First-principles data

GGA-PBEsol gives polar orthorhombic (Pca21) HfO2 with Sc on 6.25% of the cation sites and Ta on 6.25% of the cation sites (stress-free, one quasi-random Hf28Sc2Ta2O64 cell, lowest unconstrained path found for polarization reversal in 32 formula units) (remark: not checked against measurements) an energy barrier for polarization reversal of 55.6 meV per formula unit.
DFT-LDA gives wurtzite Al0.67Sc0.33N with Ca on 2.08% of the cation sites and Hf on 2.08% of the cation sites (stress-free, one quasi-random Al30Sc16HfCaN48 cell, uniform polarization reversal through the layered hexagonal structure) (remark: not checked against measurements) an energy barrier for polarization reversal of 42.4 meV per formula unit, an energy difference between the reversed and initial states at fixed dopant positions of 7.6 meV per formula unit and a P_s = ΔP/2 along the c axis of 104.0 μC cm⁻².
HSE06 on r²SCAN+rVV10 geometries predicts that Y–Ga co-doped polar o-phase ZrO2 (Pca2_1) with Y on 3.12% and Ga on 3.12% of cation sites, compensated by vacancies on 1.56% of O sites (stress-free, one quasi-random Zr30YGaO63 cell, uniform polarization reversal with oxygen crossing the cation planes, through Pbcm) (remark: not checked against measurements) has an energy barrier for polarization reversal of 150.5 meV per formula unit.
r²SCAN predicts that polar Pca2₁ Hf0.5Zr0.5O2 containing Pb on 3.12% of cation sites together with compensating O-site vacancies on 1.56% of O sites (stress-free, one quasi-random Zr16Hf15PbO63 cell, uniform polarization reversal through the tetragonal structure) (remark: not checked against measurements) has an energy barrier for polarization reversal of 64.1 meV per formula unit, an energy difference between the reversed and initial states at fixed dopant positions of 40.8 meV per formula unit and a P_s = ΔP/2 along the c axis of 46.5 μC cm⁻².
GGA-PBEsol gives wurtzite ZnO containing 75 at.% magnesium relative to total cations (stress-free, one quasi-random Mg36Zn12O48 cell, uniform polarization reversal through the layered hexagonal structure) (remark: not checked against measurements) an energy barrier for polarization reversal of 12.8 meV per formula unit and an energy difference between the reversed and initial states at fixed dopant positions of -0.2 meV per formula unit.
HSE06 on r²SCAN+rVV10 geometries predicts that HfO2 (polar orthorhombic, No. 29) doped with In and Nb on 6.25% and 6.25% of the cation sites respectively (stress-free, one quasi-random Hf28In2Nb2O64 cell, uniform polarization reversal with the polar and spacer layers swapping roles) (remark: not checked against measurements; may be too low, as this method's own top may lie elsewhere) has an energy barrier for polarization reversal of 34.8 meV per formula unit.
HSE06 on r²SCAN+rVV10 geometries predicts that wurtzite AlN alloyed with Mg and Ta at 16.7% and 8.33% of the cation sites, respectively ((0001) film at -2% biaxial strain, one quasi-random Al36Mg8Ta4N48 cell, lowest unconstrained path found for polarization reversal in 48 formula units) (remark: not checked against measurements) has an energy barrier for polarization reversal of 86.5 meV per formula unit.
HSE06 on r²SCAN+rVV10 geometries predicts that La,F-codoped polar orthorhombic ZrO2 (Pca2₁) with La on 3.12% of cation sites and F on 1.56% of anion sites (stress-free, one quasi-random Zr31LaO63F cell, uniform polarization reversal with the polar and spacer layers swapping roles) (remark: not checked against measurements) has an energy barrier for polarization reversal of 44.4 meV per formula unit.
GGA-PBEsol gives ZrO2 (polar orthorhombic, No. 29) doped with Y and Mo on 12.5% and 6.25% of the cation sites respectively (stress-free, one quasi-random Zr26Y4Mo2O64 cell, uniform polarization reversal with the polar and spacer layers swapping roles) (remark: not checked against measurements) an energy barrier for polarization reversal of 18.2 meV per formula unit, an energy difference between the reversed and initial states at fixed dopant positions of 4.8 meV per formula unit and a P_s = ΔP/2 along the c axis of 47.5 μC cm⁻².
HSE06 on r²SCAN+rVV10 geometries predicts that GaN (wurtzite, P6_3mc) ((0001) film at -2% biaxial strain, lowest unconstrained path found for polarization reversal in 48 formula units) (remark: not checked against measurements) has an energy barrier for polarization reversal of 131.4 meV per formula unit.
r²SCAN predicts that polar Pca2₁ Hf0.5Zr0.5O2 containing Ba on 3.12% of cation sites together with compensating O-site vacancies on 1.56% of O sites (stress-free, one quasi-random Zr16Hf15BaO63 cell, uniform polarization reversal through the tetragonal structure) (remark: not checked against measurements) has an energy barrier for polarization reversal of 64.1 meV per formula unit, an energy difference between the reversed and initial states at fixed dopant positions of 48.5 meV per formula unit and a P_s = ΔP/2 along the c axis of 45.8 μC cm⁻².
r²SCAN gives polar orthorhombic (Pca21) HfO2 with Ce on 9.38% of the cation sites (stress-free, one quasi-random Hf29Ce3O64 cell, uniform polarization reversal with oxygen crossing the cation planes, through Pbcm) (remark: not checked against measurements) an energy barrier for polarization reversal of 175.3 meV per formula unit, an energy difference between the reversed and initial states at fixed dopant positions of -0.2 meV per formula unit and a P_s = ΔP/2 along the c axis of 71.7 μC cm⁻².
HSE06 on r²SCAN+rVV10 geometries gives wurtzite GaN containing 50 at.% indium relative to total cations (stress-free, one quasi-random Ga24In24N48 cell, uniform polarization reversal through the layered hexagonal structure) (remark: not checked against measurements) an energy barrier for polarization reversal of 387.4 meV per formula unit.
r²SCAN+rVV10 predicts that wurtzite AlN doped with 8.33% La on the cation sites, with the dopants aligned in continuous columns along the c axis (stress-free, Al44La4N48 cell, lowest unconstrained path found for polarization reversal in 48 formula units) (remark: not checked against measurements) has an energy barrier for polarization reversal of 77.0 meV per formula unit.
r²SCAN+rVV10 predicts that polar Pca2₁ HfO2 containing Al on 6.25% of cation sites together with compensating O-site vacancies on 1.56% of O sites (stress-free, one quasi-random Hf30Al2O63 cell, uniform polarization reversal with oxygen crossing the cation planes, through Pbcm) (remark: not checked against measurements) has an energy barrier for polarization reversal of 154.6 meV per formula unit, an energy difference between the reversed and initial states at fixed dopant positions of 13.9 meV per formula unit and a P_s = ΔP/2 along the c axis of 72.4 μC cm⁻².
DFT-LDA gives wurtzite ZnO with Mg on 16.7% of the cation sites ((0001) film at 0% biaxial strain, one quasi-random Zn40Mg8O48 cell, uniform polarization reversal through the layered hexagonal structure) (remark: not checked against measurements) an energy barrier for polarization reversal of 239.1 meV per formula unit and an energy difference between the reversed and initial states at fixed dopant positions of -0.1 meV per formula unit.
r²SCAN gives ZrO2 (polar orthorhombic, No. 29) doped with La and Nb on 3.12% and 3.12% of the cation sites respectively (stress-free, one quasi-random Zr30LaNbO64 cell, uniform polarization reversal with the polar and spacer layers swapping roles) (remark: not checked against measurements; another path to the same state is lower) an energy barrier for polarization reversal of 65.7 meV per formula unit.
r²SCAN gives the polar Pca2₁ phase of Hf0.5Zr0.5O2 with 6.25 cat.% Si ((111) film at -1% biaxial strain, one quasi-random Hf15Zr15Si2O64 cell, uniform polarization reversal through the tetragonal structure) (remark: not checked against measurements; the tetragonal structure is distorted) an energy barrier for polarization reversal of 17.3 meV per formula unit, an energy difference between the reversed and initial states at fixed dopant positions of 10.7 meV per formula unit and a P_s = ΔP/2 along the c axis of 38.7 μC cm⁻².
DFT-LDA predicts that the polar Pca2₁ phase of Hf0.5Zr0.5O2 with 6.25 cat.% Te (stress-free, one quasi-random Hf15Zr15Te2O64 cell, uniform polarization reversal with oxygen crossing the cation planes, through Pbcm) (remark: not checked against measurements) has an energy barrier for polarization reversal of 158.4 meV per formula unit, an energy difference between the reversed and initial states at fixed dopant positions of 0.5 meV per formula unit and a P_s = ΔP/2 along the c axis of 70.0 μC cm⁻².
r²SCAN+rVV10 gives polar orthorhombic (Pca21) ZrO2 with Sc on 6.25% of the cation sites and compensating vacancies on 1.56% of the O sites ((001) film at +3% biaxial strain, one quasi-random Zr30Sc2O63 cell, uniform polarization reversal with oxygen crossing the cation planes, through Pbcm) (remark: not checked against measurements) an energy barrier for polarization reversal of 145.0 meV per formula unit, an energy difference between the reversed and initial states at fixed dopant positions of 2.1 meV per formula unit and a P_s = ΔP/2 along the c axis of 72.0 μC cm⁻².
r²SCAN gives polar Pca2₁ Hf0.5Zr0.5O2 containing La on 6.25% of cation sites together with compensating O-site vacancies on 1.56% of O sites ((111) film at 0% biaxial strain, one quasi-random Hf15Zr15La2O63 cell, uniform polarization reversal through the tetragonal structure) (remark: not checked against measurements; the tetragonal structure is distorted) an energy barrier for polarization reversal of 56.6 meV per formula unit, an energy difference between the reversed and initial states at fixed dopant positions of 43.1 meV per formula unit and a P_s = ΔP/2 along the c axis of 45.5 μC cm⁻².
r²SCAN gives the polar Pca2₁ phase of Hf0.5Zr0.5O2 with 6.25 cat.% Ti ((001) film at -2% biaxial strain, one quasi-random Hf15Zr15Ti2O64 cell, uniform polarization reversal with oxygen crossing the cation planes, through Pbcm) (remark: not checked against measurements) an energy barrier for polarization reversal of 129.7 meV per formula unit, an energy difference between the reversed and initial states at fixed dopant positions of 0.5 meV per formula unit and a P_s = ΔP/2 along the c axis of 66.7 μC cm⁻².
HSE06 on r²SCAN+rVV10 geometries predicts that wurtzite Al0.67Sc0.33N in which Be replaces 12.5% of the cations and 4.17% of the N sites are left vacant for charge compensation (stress-free, one quasi-random Al26Sc16Be6N46 cell, uniform polarization reversal through the layered hexagonal structure) (remark: not checked against measurements) has an energy barrier for polarization reversal of 118.6 meV per formula unit.
GGA-PBEsol gives wurtzite AlN containing 50 at.% yttrium relative to total cations (stress-free, one quasi-random Al24Y24N48 cell, uniform polarization reversal through the layered hexagonal structure) (remark: not checked against measurements) an energy barrier for polarization reversal of 113.0 meV per formula unit and an energy difference between the reversed and initial states at fixed dopant positions of 9.9 meV per formula unit.